DFT results

## Ga vacancy near the Al₂O₃/As-terminated In₀.₅Ga₀.₅As(001) interface, 8.3 Å into the In₀.₅Ga₀.₅As from interface 1, the upper As-terminated (001) face of In₀.₅Ga₀.₅As against Al₂O₃, site bonded to 4 As
r2SCAN results
remark: one site in one model; one charge is only metastable; the defect moves or rebonds away from this site; not converged with the cell's size; the same calculation in HSE06 missed its lab check
thermodynamic charge-state transition energy (+1/0) from the valence band top of In₀.₅Ga₀.₅As: 0.61 eV
thermodynamic charge-state transition energy (+1/-3) from the valence band top of In₀.₅Ga₀.₅As: 0.32 eV